Calculated properties

crystal, symmetry, case, theory, remark, result, expt.
Y2RuAgC, "P4/mmm, #123", "La_Y center, 1/12 substitution", HSE03, -, electronic density of states near the Fermi level (within about 0.4 eV) 0.395 states/eV per atom, -
tetragonal silver gallium disulfide, -, "Bi_Ag center, x_Bi = 12.5%", HSE06, -, calculated largest energy gap near the Fermi level 1.326 eV; calculated E_LUMO − E_HOMO 0.522 eV, undoped AgGaS2 (I-42d): band gap = 2.62 eV (298 K)
HfMn4In, "F-43m, #216", "In_Hf^{0} center, supercell size: 24 atoms, reference: pure elements", PET-OMat-S (machine-learned potential), -, formation energy E_f 2.23 eV, -
BaSr3O3, "R3m, #160", -, r²SCAN, -, directionally averaged hole effective mass (harmonic mean) 1.264 m_0; Hill shear modulus 11.65 GPa; isotropic Young's modulus in the Voigt–Reuss–Hill (VRH) scheme 31.96 GPa; mixing energy relative to Ba4O3 and Sr4O3 in the P-43m structure 7.802 meV per atom; isotropic Poisson ratio (VRH) 0.371; isotropic aggregate VP 3.862 km/s, -
Cu2SiSeTe2, Cmc21, -, r²SCAN, -, calculated min. direct gap 0.672 eV, -
InGaSSe, Pmn21, "(100) surface, 3.9 Å film", PBEsol, -, IP 5.61 eV, -
CoPd, -, "(0001) film, about 8 Å thick ({111} on the underlying cubic axes), with Ag for the outermost Pd", PBEsol, -, mean nearest-neighbor separation 2.499 angstrom; vertical height h between the lowest and highest atoms 6.372 angstrom; minimum distance d_min from a substitution site to any atom in the rest of the slab 2.745 angstrom, -
Al5P2AsSb2, "Cm, #8", "P_Al^{0} center (next to 1 P and 3 Sb), supercell size: 30 atoms, reference: pure elements", r²SCAN, -, formation energy E_f 2.21 eV, -
BaAg6In6, "C2/m, #12", "Ba_In^{0} center (site 1 of 3), 26 atoms per supercell", HSE06, -, electronic density of states near the Fermi level (within about 0.4 eV) 0.308 states/eV per atom, -
Sr8Ca (100), "I4/mmm, #139", slab thickness = 12.4 Å, r2SCAN+rVV10, doubtful, electronic density of states near the Fermi level (within about 0.2 eV) 1.403 states/eV per atom, -
CoVS3, P21/m, -, r²SCAN, -, electronic density of states near the Fermi level (within about 0.4 eV) 0.451 states/eV per atom, -
CdZnSe2 (100), "Pmn21, #31", slab thickness = 4.1 Å, PBEsol, -, IP 5.94 eV, -
Mn2CoO6, -, two-dimensional structure, HISS, -, IP 10.30 eV, -
MgPd2Ag6 (001), "C2/m, #12", slab thickness = 18.0 Å, r2SCAN-L, doubtful: it includes the strain energy of another functional's geometry, surface energy σ 1.03 J m-2, -
Y2Pt5Cu5, Pmmm, -, v2-sregTM, -, electronic density of states near the Fermi level (within about 0.4 eV) 0.387 states/eV per atom, -
4H-metallic silver (11-20), -, slab thickness = 5.7 Å, HSE03, doubtful, electronic density of states near the Fermi level (within about 0.2 eV) 0.404 states/eV per atom, -